appearance of Be⁺ from gas-phase BeO under electron impact (co-products: O + 2 e⁻)
functional: r²SCAN-D4//ωB97X-D3(BJ)
remark: not checked against measurements
0 K thermochemical threshold energy: 13.51 eV